DFT results

* SiO on Ru(10-15): RPBE//rev-vdW-DF2 (remark: the same calculation in rev-vdW-DF2 missed its lab check) adsorption energy (negative if bound) -3.49 eV, formation energy (against H2O(g), SiH4(g) and H2(g)) -2.14 eV
* aqueous cleavage of the B-O bond of B(OH)2-OSi(OH)3 (a cluster model of borosilicate glass) by HF2⁻ with NH4⁺, explicit solvation by 3 extra waters, 1 molar etchant in preassociated form, associative channel: ωB97M-V/SMD//B3LYP-D4 (remark: this method missed its lab check) Gibbs energy of the product complex relative to the separated reactants (25 °C) -12.1 kJ/mol
* amorphous-phase InGaZnO4, Ga atom (bonded to 4 O; 3.50 Å from the defect) at interstitial H (charge -1; as a hydroxyl; nearest metals Zn at 2.3 Å, Zn at 2.5 Å, Ga at 2.6 Å, Zn at 2.6 Å and Ga at 2.7 Å): LAK on r2SCAN geometries (remark: such values missed their lab check; a learned potential made the glass; metals trap two of the electrons, and in HSE06 such forms are almost never as stable as charge +1) quadrupole coupling C_Q of ⁷¹Ga -19.0 MHz
* gas-phase dissociation VMe → V + CH3: r2SCAN-D4//ωB97X-D3(BJ) (remark: not checked against measurements; a ground state's spin is unsure) bond dissociation energy at 0 K 2.73 eV
* the reaction CN* → C* + N* on Si-terminated hexagonal MoSi2(10-11): harmonic transition-state theory on RPBE//rev-vdW-DF2 (remark: a much lower path may exist) log10 of the backward rate constant in s⁻¹ (300 °C, per site at unit coverages) -3.3
* O2Si, recoiling O atom, α-quartz form, 0 K, 180-atom system, one knock-on event transferring 35.7 eV in the [-0.37 -0.63 1 -0.83] direction to an atom with 2 bonded Si neighbours, aimed 23° away from one, initial line of flight missing the Si site 1.5 Å ahead by 0.6 Å: r2SCAN meta-GGA (remark: not checked against measurements) energy stored in the relaxed damage 4.89 eV
* shorted SrRuO3(001)/BaTiO3(001)/SrRuO3(001) MFM stack (tetragonal P4mm ferroelectric, RuO2 electrode termination), 17 cation planes thick, ending in BaO, cubic perovskite SrRuO3 strained to fit the film, abrupt single-domain model, with La in place of all the outermost cations at its top interface, polarized away from the top interface, at the interface that the polarization points away from: r2SCAN+rVV10 (remark: not checked against measurements) areal density of contacts from the film's O to the electrode's Ru 6.4 per nm², shortest length of contacts from the film's O to the electrode's Ru 2.00 Å, mean length of contacts from the film's O to the electrode's Ru 2.00 Å, areal density of contacts from the film's La to the electrode's O 25.4 per nm², shortest length of contacts from the film's La to the electrode's O 2.61 Å, mean length of contacts from the film's La to the electrode's O 2.61 Å
* nitrogen dangling bond with two N–Si back bonds near the interface between SiO2 and Si3N4, 6.6 Å from interface 2 on the amorphous Si3N4 side: HSE06 hybrid DFT (remark: one site in one model; shallow levels aren't counted) stable charge with the Fermi level at the VBM of amorphous Si3N4 1 e, stable charge with the Fermi level at the CBM of amorphous Si3N4 -1 e
* (001)-oriented polar orthorhombic Hf0.5Zr0.5O2 (space group Pca2_1) between short-circuited titanium-terminated TiN(111) electrodes, 8 cation planes thick, ordered alloy, rock-salt TiN strained to fit the film, abrupt single-domain model, polarization counted from cubic fluorite, with 1/2 F added for each outermost cation at its top interface: r2SCAN+rVV10 (remark: not checked against measurements) energy difference between the polarities (polarized up minus down) -0.14 J/m², voltage on the top electrode that makes both polarities equally stable (to first order) 0.13 V
* N vacancy in TaN(001)/a-HfO2/TaN(001) with Δn_O = +4.8 nm⁻², 6-fold Ta-coordinated site in the electrode, 4.4 Å from interface 1, 8.0×10¹³ cm⁻²: LAK (remark: one site in one model; not checked against measurements) formation energy at the electrode's Fermi level (against N2 molecules) 0.23 eV
* Hf0.5Zr0.5O2 in the tetragonal P42/nmc phase with 6.25% scandium and 3.12% tungsten substitution on the cation sublattice, stress-free, Zr15Hf14Sc2WO64 SQS supercell, one configuration: r2SCAN meta-GGA (remark: not checked against measurements) calculated band gap (counting any defect levels) 3.26 eV
* Ca-doped polar orthorhombic (Pca2_1) ZrO2 with Ca on 3.12% of cation sites, compensating vacancies on 1.56% and uncompensated vacancies on 3.12% of the O sites, zero stress, single Zr31CaO61 SQS, single domain, axis 1 ∥ long axis, axis 3 ∥ P (fluorite reference): DFT-LDA (remark: not checked against measurements) piezoelectric constant e33 -2.16 C/m², piezoelectric constant e31 -0.50 C/m², piezoelectric constant e32 -1.59 C/m², piezoelectric constant e15 -0.02 C/m², piezoelectric constant e24 0.76 C/m²
* the gas-phase reaction ZnH(NHtBu) → ZnH + NHtBu: r2SCAN-D4//PBE0-D3(BJ) (remark: not checked against measurements) bond dissociation enthalpy at 298 K 311.0 kJ/mol
* the first transition state in the aqueous cleavage of the Ga-As bond of Ga(OH)2(H2O)-AsH2 (a cluster model of GaAs) by H3PO4, 4 further explicit waters, etchant at 1 mol/L, a path on which the metal first binds the new group; at this point: Ga-O forms: ωB97M-V/SMD//B3LYP-D4 Ga-As Wiberg bond order (bond to the leaving group) 1, intrinsic atomic orbital charge on the central Ga 1.04 e, intrinsic atomic orbital charge on the leaving As -0.08 e, Ga-O Wiberg bond order (forming bond) 0.11
* amorphous In-Ga-Zn oxide (In:Ga:Zn = 5:1:6), O atom (neighbours Zn at 1.91 Å (which has 3 O), Ga at 2.00 Å (5 O), In at 2.20 Å (7 O), In at 2.55 Å (5 O); 2.71 Å from the defect) at an O vacancy holding one H (charge -1; as H on metal; the missing O was bonded to 3 In; nearest metals In at 1.9 Å, In at 2.2 Å, In at 2.4 Å, In at 2.5 Å and Ga at 3.6 Å): LAK ΔSCF on r2SCAN geometries (remark: not checked against measurements; a learned potential made the glass; it may ionize in a larger cell; metals trap two of the electrons, and in HSE06 such forms are almost never as stable as charge +1; includes a lasting rearrangement of the glass; without the cell's charged background, about 0.2 eV higher per unit of positive charge) core-level O 1s binding-energy shift (relative to its element's mean in the defect-free film) 0.06 eV
* CO2(ads) → CO(ads) + O(ads) on Ir(111) at an O precoverage of 9.7 nm⁻², simulation cell of 1.03 nm² in the surface plane: RPBE//rev-vdW-DF2 (remark: not checked against measurements; the layer rearranges into a higher form than its reference, and a lower one may exist; the search may have missed a lower arrangement of the layer) reaction energy (each species adsorbed separately) 1.66 eV
* amorphous gallium zinc oxide with an atomic Ga:Zn ratio of 5:1, O atom (bonded to 3 Ga; to 4 Ga without the defect; 3.39 Å from the defect) at interstitial H (charge -1; as H on metal; nearest metals Ga at 1.6 Å, Ga at 2.4 Å, Ga at 2.9 Å, Ga at 3.0 Å and Zn at 3.1 Å): HSE06 on r2SCAN geometries (remark: such values missed their lab check; a learned potential made the glass; usually not the lowest form at this charge) quadrupole coupling C_Q of ¹⁷O 3.50 MHz
* bond scission of adsorbed CH3N(CH3)CHO that gives CH3N(CH3)CO* and H* on copper (111): harmonic transition-state theory on RPBE//rev-vdW-DF2 log10 of the backward rate constant in s⁻¹ (300 °C, per site at unit coverages) 6.9, log10 of the reaction probability per collision from the gas (300 °C) -15.8
* tetragonal (P42/nmc) HfO2 with Ti on 6.25% of the cation sites, clamped to the polar phase's (111) plane at +2% biaxial strain, in its own lowest orientation, one quasi-random Hf30Ti2O64 cell: DFT-LDA (remark: not checked against measurements; the tetragonal cell is distorted, and is tetragonal only on average) mean optical permittivity 5.26
* β-Si3N4(0001) with 6.0 F and 6.0 NH per nm², etch step (*N)2(*NH)SiF + HF(g) + NH3(g) → (*N)2SiF2···*NH2 + NH3(g) (HF adding across the Si-N back bond (to *NH), with NH3 as the proton's relay), 1.50 nm² cell: transition-state theory on rev-vdW-DF2//r2SCAN+rVV10 (remark: r2SCAN+rVV10 missed its lab check on barriers; the products lie above the transition state) log10 of the rate constant of crossing the barrier in s⁻¹ (from the adsorbed state, 25 °C) -8.5, log10 of the rate constant of crossing the barrier in s⁻¹ (from the adsorbed state, 250 °C) -0.2, log10 of the rate constant of crossing the barrier in s⁻¹ (from the adsorbed state, 600 °C) 4.3
* 4H-CSi, Bi replacing Si (BiSi), 4H, Si(h) site, q = +1: DFT (PBEsol) (remark: from a small supercell, whose images affect the defect strongly) on-site force constant of Bi (softest direction) 25.9 eV/Å², on-site force constant of Bi (intermediate direction) 26.6 eV/Å², on-site force constant of Bi (stiffest direction) 26.6 eV/Å²
* Ge(100)(2×1) with two H atoms per dimer (one on each Ge), etch step (*Ge)2(*GeH)GeH + H2O(g) + H2O(g) → (*Ge)2(*GeH)Ge(OH) + H2(g) + H2O(g) (H2O replacing H, with a second H2O as the proton's relay), periodic slab with a lateral area of 1.28 nm²: HSE06-D3(BJ)//r2SCAN+rVV10 with a ωB97M-V cluster correction (remark: r2SCAN+rVV10 missed its lab check on barriers) activation barrier (from the adsorbed state) 2.06 eV, transition-state energy (relative to the separated reactants) 1.43 eV, reverse barrier (from the adsorbed products) 1.91 eV, overall barrier (largest rise from any state to a later one, desorption included) 2.06 eV
* Os2Al3 in I4/mmm, interstitial Al: RPBE + transition-state theory with r2SCAN vibrations (remark: the same calculation in r2SCAN missed its lab check on diffusion in compounds; the barrier is too low for transition-state theory; uses lower magnetic states in which it wasn't relaxed) log10 of the defect's own diffusion coefficient in cm²/s at 300 °C (in the basal plane) -3.4
* NH3* → NH2* + H* on the Si-terminated CoSi2(111) surface: rev-vdW-DF2 (remark: this method missed its lab check; a stray imaginary mode, so a lower structure may lie near) activation barrier from the adsorbed reactant 0.94 eV, energy of the transition state relative to the gas-phase reactant 0.07 eV
* amorphous indium gallium oxide with an atomic In:Ga ratio of 3:1, Ga atom (bonded to 4 O at 1.82 to 1.86 Å) (the lower in coupling of 2 such), melt-quench model no. 4, without defects: HSE06 on r2SCAN geometries (remark: such values missed their lab check; a learned potential made the glass) quadrupole coupling C_Q of ⁷¹Ga 9.4 MHz
* amorphous indium zinc oxide with an atomic In:Zn ratio of 1:1, In atom (bonded to 5 O; 3.89 Å from the defect) at an O vacancy (charge 0; the missing O was bonded to 1 In and 3 Zn; nearest metals Zn at 1.4 Å, Zn at 1.8 Å, Zn at 1.9 Å, In at 2.3 Å and Zn at 3.0 Å): r2SCAN meta-GGA (remark: such values missed their lab check, which had only other elements; a learned potential made the glass) quadrupole coupling C_Q of ¹¹⁵In -317 MHz, field-gradient asymmetry η 0.16
* amorphous indium gallium oxide with an atomic In:Ga ratio of 1:2, O atom (neighbours Ga at 1.83 Å (which has 4 O), Ga at 1.90 Å (3 O), Ga at 1.94 Å (5 O); 2.32 Å from the defect) at an O vacancy holding two H (charge +1; as H2; the missing O was bonded to 4 Ga; nearest metals Ga at 1.9 Å, Ga at 2.2 Å, Ga at 2.3 Å, Ga at 2.3 Å and Ga at 3.3 Å): HSE06 on r2SCAN geometries (remark: not checked against measurements; a learned potential made the glass; this form is never the stable one in HSE06) isotropic ¹⁷O hyperfine coupling -35.3 MHz, principal ¹⁷O hyperfine value (smallest in size) -24.3 MHz, principal ¹⁷O hyperfine value (middle in size) -24.5 MHz, principal ¹⁷O hyperfine value (largest in size) -57.3 MHz
* SiCl2N(CH3)2(ads) on CoSi(100) with Co/Si termination: rev-vdW-DF2 (remark: this method missed its lab check) formation energy (against CH4(g), NH3(g), SiH4(g), HCl(g) and H2(g)) -2.33 eV
* hexagonal close-packed Ti, Ag substitutional neighboring a monovacancy (AgTi–VTi), most stable configuration on the diffusion path: RPBE (remark: a rival form or path lies close; the same calculation in PBEsol missed its lab check) lowest principal value of the elastic dipole (positive if it expands the crystal) -5.2 eV, middle principal value of the elastic dipole (positive if it expands the crystal) -4.6 eV, highest principal value of the elastic dipole (positive if it expands the crystal) -2.9 eV
* AlRh in Pm-3m, F replacing Al (FAl): DFT (PBEsol) (remark: not checked against measurements) formation energy relative to that of F's most stable site (extreme Rh-rich limit, where a native defect costs no energy) 0.00 eV, formation energy relative to that of F's most stable site (extreme Al-rich limit, where a native defect costs no energy) 3.07 eV, formation energy relative to that of F's most stable site (chemical potentials midway between their two extremes) 1.23 eV
* otherwise H-covered Si(110), reaction CH3* + H* → CH4(g) (recombinative desorption) at two bonded surface atoms (Si-CH3 and Ge-H), 1.25 nm² cell: r2SCAN+rVV10 zero-point correction to the activation barrier -0.08 eV, zero-point correction to the reaction energy (to the separated products) 0.00 eV
* (0001) LaF3 surface, ligand transfer F* + Si(CH3)4 → CH3* + SiF(CH3)3, which hands CH3 to a top La atom (originally bonded to 9 F), lateral cell area of 1.33 nm²: transition-state theory on rev-vdW-DF2//r2SCAN+rVV10 (remark: r2SCAN+rVV10 missed its lab check on barriers) log10 of the rate of crossing the barrier in s⁻¹ (from the gas at 1 Torr, per free site, 150 °C) -21.0, log10 of the rate of crossing the barrier in s⁻¹ (from the gas at 1 Torr, per free site, 250 °C) -16.8, log10 of the rate of crossing the barrier in s⁻¹ (from the gas at 1 Torr, per free site, 350 °C) -14.0, log10 of the rate constant of crossing the barrier in s⁻¹ (from the adsorbed state, 150 °C) -13.1, log10 of the rate constant of crossing the barrier in s⁻¹ (from the adsorbed state, 250 °C) -8.3, log10 of the rate constant of crossing the barrier in s⁻¹ (from the adsorbed state, 350 °C) -5.1